DFT results

clean TiN(100), reaction Zr(NMe2)4 → C8H23N4Zr* + H* (by C-H scission, with the H going to the surface's N; Zr(NMe2)4 = tetrakis(dimethylamido)zirconium), 1.16 nm² supercell by r²SCAN+rVV10 -> Bader charge on the reacting Ti atom in the transition state 1.83 e, Bader charge on the reacting N atom in the transition state -1.72 e, Bader charge on the reacting C atom in the transition state -0.08 e, Bader charge on the reacting H atom in the transition state 0.36 e